crystal; space group; functional; F_vib(50 K) [meV/atom]; F_vib(100 K) [meV/atom]; F_vib(200 K) [meV/atom]; F_vib(298 K) [meV/atom]; F_vib(600 K) [meV/atom]; F_vib(1000 K) [meV/atom]
LiClO4·H2O; C2/c; r²SCAN; 139; 137; 128; 114; 41; -102
Ba2CdS3; Pnma; r2SCAN+rVV10; 27; 22; -1; -35; -181; -435
CrSbTe; P2_13; r²SCAN; 27; 22; 0.0; -33; -177; -428
Mg2Pt3O8; C2/m; r²SCAN; 75; 73; 66; 53; -24; -179
Zr2MoO6; P-1; r2SCAN+U; 70; 69; 63; 49; -28; -186
Ba2Ru7O18; P-1; r²SCAN; 68; 67; 58; 43; -40; -206
Mg14NiVO16; P4/mmm; r2SCAN+U; 73; 73; 68; 57; -11; -158
Cu4CoGe2S7; C2; r²SCAN; 39; 36; 20; -6; -127; -345
CsGaH4; Pnma; r²SCAN; 126; 122; 106; 85; -8; -177
PdGeTeS2; C2/m; r2SCAN+rVV10; 35; 31; 12; -18; -149; -383
Ba4Ru3O10; Cmce; r²SCAN; 54; 51; 38; 16; -88; -283
HfTi2S6; P-31m; r2SCAN+rVV10; 42; 39; 25; 1; -113; -322